Computed values

Mg8Zn2In [C2/m] by DFT (r2SCAN) => g(E<sub>F</sub>) 0.40 per eV per atom
tetragonal Y<sub>2</sub>Ni<sub>3</sub>P<sub>4</sub> [P-4m2] by DFT (r2SCAN) => g(E<sub>F</sub>) 0.31 per eV per atom
rhombohedral La<sub>2</sub>RhAl<sub>3</sub> [R-3m] by DFT (r2SCAN) => g(E<sub>F</sub>) 0.49 per eV per atom
orthorhombic HfBi<sub>2</sub> [Pnnm] by r2SCAN+rVV10 => g(E<sub>F</sub>) 0.22 per eV per atom
Ni2AgIn2 [P4/mbm] by DFT (r2SCAN) => g(E<sub>F</sub>) 0.44 per eV per atom
SrIn3 [Pmmn] by DFT (r2SCAN) => g(E<sub>F</sub>) 0.37 per eV per atom
orthorhombic TiNb<sub>2</sub>Sb [Ama2] by DFT (r2SCAN) => g(E<sub>F</sub>) 1.17 per eV per atom
monoclinic Y<sub>4</sub>Ni<sub>2</sub>Zn<sub>5</sub> [P2/m] by DFT (r2SCAN) => g(E<sub>F</sub>) 0.70 per eV per atom
monoclinic ZrTaSe<sub>4</sub> [P2/m] by r2SCAN+rVV10 => g(E<sub>F</sub>) 0.35 per eV per atom
tetragonal La<sub>5</sub>Mg<sub>2</sub>Sn [I4/mmm] by DFT (r2SCAN) => g(E<sub>F</sub>) 1.02 per eV per atom
tetragonal Pd<sub>2</sub>CuAl [P4/mmm] by DFT (r2SCAN) => g(E<sub>F</sub>) 0.18 per eV per atom
triclinic CsCoFe<sub>2</sub>Cl<sub>8</sub> [P-1] by r2SCAN+U+rVV10 => g(E<sub>F</sub>) 0.64 per eV per atom
monoclinic La<sub>4</sub>RhIrTe<sub>2</sub> [P2/m] by r2SCAN+rVV10 => g(E<sub>F</sub>) 0.66 per eV per atom
orthorhombic Sr<sub>2</sub>ZnIn<sub>2</sub> [Amm2] by DFT (r2SCAN) => g(E<sub>F</sub>) 0.55 per eV per atom
tetragonal YRu<sub>2</sub>IrB [P4/mmm] by DFT (r2SCAN) => g(E<sub>F</sub>) 0.54 per eV per atom
orthorhombic La<sub>7</sub>Ru<sub>2</sub>Ag<sub>2</sub> [Cmmm] by DFT (r2SCAN) => g(E<sub>F</sub>) 0.97 per eV per atom
rhombohedral ScNi<sub>4</sub>Al<sub>3</sub> [R-3m] by DFT (r2SCAN) => g(E<sub>F</sub>) 0.43 per eV per atom
tetragonal HfVSn<sub>4</sub> [I4/mcm] by DFT (r2SCAN) => g(E<sub>F</sub>) 0.42 per eV per atom
Sr4Ge2Bi5 [P2/m] by r2SCAN+rVV10 => g(E<sub>F</sub>) 0.41 per eV per atom
orthorhombic ordered Nb<sub>3</sub>In<sub>0.25</sub>Ga<sub>0.75</sub> [Pmmm] by DFT (r2SCAN) => g(E<sub>F</sub>) 1.37 per eV per atom
tetragonal Sr<sub>2</sub>AgAu<sub>3</sub>As<sub>4</sub> [P-4m2] by DFT (r2SCAN) => g(E<sub>F</sub>) 0.36 per eV per atom
monoclinic Mg<sub>2</sub>Pd<sub>5</sub> [C2/c] by DFT (r2SCAN) => g(E<sub>F</sub>) 0.35 per eV per atom
tetragonal V<sub>5</sub>Ge<sub>2</sub>B [I4/mcm] by DFT (r2SCAN) => g(E<sub>F</sub>) 0.54 per eV per atom
rhombohedral TlYbSe<sub>2</sub> [R-3m] by r2SCAN+rVV10 => g(E<sub>F</sub>) 0.66 per eV per atom
LaY5Au6 [Cmmm] by DFT (r2SCAN) => g(E<sub>F</sub>) 0.60 per eV per atom
monoclinic Rb<sub>2</sub>CuMnI<sub>6</sub> [Cm] by r2SCAN+U+rVV10 => g(E<sub>F</sub>) 0.095 per eV per atom
monoclinic ordered PtGe<sub>0.25</sub>Si<sub>0.75</sub> [Pm] by DFT (r2SCAN) => g(E<sub>F</sub>) 0.23 per eV per atom
HfTiPd4Al2 [P-6m2] by DFT (r2SCAN) => g(E<sub>F</sub>) 0.67 per eV per atom
tetragonal Sr<sub>2</sub>La<sub>4</sub>Sb<sub>3</sub>O<sub>2</sub> [I4/mmm] by r2SCAN+rVV10 => g(E<sub>F</sub>) 0.25 per eV per atom
triclinic SrP<sub>15</sub> [P-1] by r2SCAN+rVV10 => g(E<sub>F</sub>) 0.30 per eV per atom
orthorhombic TaW [Cmmm] by DFT (r2SCAN) => g(E<sub>F</sub>) 0.76 per eV per atom
monoclinic La<sub>4</sub>CNF<sub>2</sub> [P2/m] by DFT (r2SCAN) => g(E<sub>F</sub>) 0.38 per eV per atom